| Compound | Symmetry | System | Functional | Remark | Result |
|---|---|---|---|---|---|
| HBr on bare germanium(111), (2×2) with adatoms and rest atoms | - | coverage 0.60 per nm², intact | r²SCAN+rVV10 | this method missed its lab check; at best metastable, as a reacted form is lower in r2SCAN+rVV10 | adsorption energy (negative if bound) -0.36 eV |
| the reaction SiHCl3* → SiHCl2* + Cl* on Si-terminated MnP-type RhSi(011) (axes b < a < c) precovered with 20.2 Rh per nm² | - | 1.58 nm² cell | optB88-vdW//rev-vdW-DF2 | the same calculation in rev-vdW-DF2 missed its lab check on clean surfaces' barriers; an adsorbed state may be short-lived; it may split as it lands; the saddle is mainly another motion than the bond's breaking | activation barrier from the adsorbed reactant 0.15 eV |
| hafnium zirconium oxide (HfZrO4) | Pc, no. 7 | scandium substitutional on hafnium paired with the hydrogen interstitial, polar orthorhombic phase, Hf and Zr in alternate (001) planes, charge -1, spin 1/2, about C1 symmetry, nucleus: Hf with 7 O at 2.04 to 2.28 Å and 1 H at 2.42 Å, 3.36 Å from the atom with the most spin | DD-PBE0 on HSE06 geometries | this charge is never the stable one | net spin on the atom (in its Voronoi cell) 0.043 electrons |
| rhodium interstitial in amorphous AlN | - | charge -1, Fermi level at mid-gap, mean over cells' lowest sites | HSE06 on r²SCAN geometries | not checked against measurements; a learned potential made the glass | solution energy (against a free Rh atom) -3.05 eV |
| amorphous SiO2 with 4.1 OH per nm² | - | etch step (*O)3Si(OH) + H2O(g) → (*O)2Si(OH)2 + *OH (H2O breaking the Si-O back bond, with a neighbouring group of the surface as the proton's relay), at the Si that starts bonded to O at 1.60, O at 1.63, O at 1.64 and O at 1.64 Å, whose 1.60 Å bond breaks, 1.45 nm² cell | HSE06-D3(BJ)//r²SCAN+rVV10 | one patch of a glass that a learned potential made; one site of one small amorphous model; the surface is metastable, as it has a lower form | calculated gap of the thin slab with its surface states (before the step) 7.32 eV; highest occupied level of the slab (before the step, relative to vacuum) -9.09 eV; lowest unoccupied level of the slab (before the step, relative to vacuum) -1.78 eV |
| (-111) facet of HfF4 | - | reaction Hf* + 4 F* + CH4(g) → Hf vacancy + HfF3(CH3)(g) + HF(g) at a top Hf atom (originally bonded to 6 F), 1.78 nm² cell | ωB97M-V//r²SCAN+rVV10 | r2SCAN+rVV10 missed its lab check on which materials etch | overall reaction energy per atom removed 5.15 eV |
| hydroxylated monoclinic HfO2(001) (bridging OH density 7.6 nm⁻²) | - | loss peak (mostly the O-H stretch of hydrogen-bonded OH bonded to two Hf) in the infrared difference spectrum (after less before, reacting groups only, field normal to the surface, 20 cm-1 line width) of the step O-H* + O-HfCl3* → (O)2HfCl2* + HCl (earlier: HfCl4 binds at O-H and loses Cl as HCl; one surface proton had also moved), 1.1 nm² cell | r²SCAN+rVV10 | such values missed their lab check in r2SCAN+rVV10; the product may have lower forms | harmonic wavenumber 3553 cm-1 |
| SiC | F-43m, no. 216 | silicon vacancy in the carbon core of the 90° Shockley partial, Burgers vector 1/6⟨112⟩, line along ⟨110⟩, glide plane (111), core structure: glide set, with the double-period reconstruction, one defect per 12.3 Å of line | HSE06 on r²SCAN geometries | not checked against measurements; a neighbour fills the vacancy at the core or in the bulk | most stable charge state (at the core, Fermi level at mid-gap) 1 e; transition level above the bulk valence band (+2/+1, at the core) 1.06 eV; transition level above the bulk valence band (+1/0, at the core) 1.42 eV; transition level above the bulk valence band (0/-1, at the core) 2.16 eV |